Compound, Symmetry, Case, Method, Remark, Result
FeCo4, I4/mmm, -, MACE-MPA-0 (machine-learned potential), -, volume 11.2 Å³ per atom
Zr2SSe2Te, -, "sheet, +1% biaxial strain in its plane", PBEsol, doubtful, work function 5.14 eV
Sc2Se2Te, -, "nanosheet, under an in-plane biaxial strain of +0.75%", HSE03, doubtful, ionization potential 5.83 eV
TiTa6, R-3, +0.75% (0001) biaxial strain, PBEsol, -, "density of states within about 0.2 eV of the Fermi level 1.505 states/eV per atom; mean in-plane stress, positive in tension 1.782 GPa"
MgZnBr4, Cmmm, -, RPBE, -, mean electron effective mass 0.31 electron masses
WMo3O12, Pm, +1.5% (001) biaxial strain, rVV10, -, volume 13.0 Å³ per atom
W2S3Se, P-3m1, "P-3m1 ordered phase, 5% dissimilar pairs", r2SCAN+D3(BJ), -, density 8.083 g/cm³; mean distance to the nearest neighbour 2.427 Å; lattice constant a 3.200 Å; lattice constant c 25.15 Å
Li2MnVF10, P-1, -, r2SCAN, -, net magnetic moment 0.29 μB per atom